crystal, symmetry, case, measured, functional, remark, result
MgCdZr2Ni4In2, Amm2, -, -, PBEsol, -, density of states within about 0.4 eV of the Fermi energy 0.602 states/eV per atom
Ag-Cu-Al compound AgCuAl2, "P4mm, no. 99", "gold substituting for silver, 1 in 8", -, PBEsol, -, density of states within about 0.4 eV of the Fermi energy 0.394 states/eV per atom
In2Al2P3As, "Cm, no. 8", -, -, PBE, -, lattice constant a 7.072 angstrom; lattice parameter b 4.085 angstrom; c 13.62 angstrom; density 3.870 g/cm3; nearest-neighbor distance averaged over all atoms 2.461 angstrom; Al–neighbour distance averaged over the 4 closest atoms 2.442 angstrom
Co-Fe compound CoFe, "Cmmm, no. 65", "(010) surface, 15.9 Å film", -, PBEsol, -, surface energy 2.63 J/m^2
gallium aluminum arsenide Ga2Al3As5, "Cm, no. 8", -, -, LDA, -, calculated E_gap 0.82 eV
Cd4Te3Se, "P-43m, no. 215", -, -, vdW-DF-cx, -, Debye temperature (elastic) 143.6 K
BaSi2, P6/mmm, "neutral Si interstitial, 36-atom cell", -, PBEsol, -, density of states within about 0.4 eV of the Fermi energy 0.524 states/eV per atom
TaN (tantalum nitride), "P63/mmc, no. 194", "indium substituting for tantalum (site 1 of 2), 1 in 16", -, PBE, -, lattice constant a 2.949 angstrom; c 11.77 angstrom; average bond length at the dopant site (6 nearest neighbors) 2.396 angstrom; relative variation of the volume per atom 1.523 %
Cd2SnSSe2, "P3m1, no. 156", -, -, r2SCAN, doubtful, density of states within about 0.4 eV of the Fermi energy 0.055 states/eV per atom
strontium calcium cadmium antimonide SrCaCd4Sb4, "C2/m, no. 12", "(010) surface, 9.4 Å film", -, AM05, doubtful: it includes the strain energy of another functional's geometry, surface energy 0.52 J/m^2
Pt-Ni compound Pt2Ni3, "C2/m, no. 12", "(100) surface, 11.2 Å film", -, PBEsol, -, total magnetic moment per atom 0.61 μB per atom
HfSTe, "P3m1, no. 156", "2D sheet, 4 layers", -, PBE+D3(BJ), -, energy of cleavage 0.45 J/m^2
lithium silver germanide Li2AgGe, "Fm-3m, no. 225", "(110) surface, 6.6 Å film", -, r2SCAN, doubtful: it includes the strain energy of another functional's geometry, surface energy 0.75 J/m^2
Mg2SnSiN4, C2, "Ge substituting for Si, 1 in 4", -, MACE-MPA-0+D3(BJ) (machine-learned potential), -, substitutional energy 2.36 eV
iron bismuth selenide FeBi2Se4, "R-3m, no. 166", "2D sheet, 1 layer", -, LDA, -, density of states within about 0.2 eV of the Fermi energy 0.697 states/eV per atom; near-EF spin polarization -94.52 %; maximum site-projected spin moment 3.266 μ_B
In2AlP2Sb, "Imm2, no. 44", "(010) surface, 4.3 Å film", -, PBE, -, calculated E_gap 0.86 eV
B2 TiRu, "Pm-3m, no. 221", -, -, vdW-DF2, -, density of states within about 0.4 eV of the Fermi energy 0.379 states/eV per atom
ScNbGa2Sb2, Amm2, "(010) surface, 7.9 Å film", -, MACE-MPA-0 (machine-learned potential), -, surface energy 0.89 J/m^2
InGaS3, R32, -, -, PET-MAD-S 1.6 (machine-learned potential), -, minimum optical phonon frequency ω_min at the Γ point (imaginary modes negative) 64.45 cm^-1
KO3Br, "R3m, no. 160", "(11-20) surface, 8.9 Å film", -, WC, -, ionization potential (IP) 6.58 eV
CaB6 (calcium hexaboride), "Pm-3m, no. 221", -, a = 4.144 Å (CaB6 type), r2SCAN, -, lattice constant a 4.138 angstrom
Ge3Si, Pmn21, -, -, PBEsol, -, lattice constant a 3.957 angstrom; lattice parameter b 6.533 angstrom; c 6.851 angstrom; density 4.612 g/cm3; nearest-neighbor distance averaged over all atoms 2.406 angstrom; Si–neighbour distance averaged over the 4 closest atoms 2.408 angstrom
3R-NbS2, R3m, "sheet, 2 layers", -, PBE+D3(BJ), -, energy of cleavage 0.57 J/m^2
CoNiSi2, Pmm2, -, -, LDA, -, total magnetic moment per atom 0.02 μB per atom